DFT results

PdCu₅ (space group C2/m), (100) face, 19.0 Å film; PBE; work function 4.75 eV
TiRhCoAl (space group P4mm), (110) face, 8.5 Å film; PBEsol; work function 4.57 eV
WMn (space group Cmm2), (010) face, 8.5 Å film; PBEsol; work function 4.88 eV
AuCuSn₈ (space group C222), (010) face, 5.8 Å film; r2SCAN; work function 3.85 eV
AgCuAl₂ (space group Cm), (010) face, 5.9 Å film; PBE; work function 4.09 eV
WMoSi₄ (space group P4/mmm), (110) face, 9.0 Å film; r2SCAN; work function 4.23 eV
RhPt (space group P4/mmm), (110) face, 5.8 Å film; PBEsol; work function 5.45 eV
Pt3Cu (space group Pmmm), (110) surface, 6.8 Å film; WC; work function 5.76 eV
NbRh, film with its surfaces parallel to the (110) planes, about 8 Å thick; PBEsol; work function 4.48 eV
rhodium(III) oxide (Rh₂O₃) (space group R3̄c), (0001) face, 4.7 Å film; PBE; work function 5.20 eV
gray As (space group R-3m), (11-20) surface, 17.1 Å film; vdW-DF2; work function 4.90 eV [experiment: As (R-3m): work function 4.79 eV (photoelectric)]
Pt₂CuZn (space group Fm3̄m), (110) face, 8.5 Å film; PBEsol; work function 5.18 eV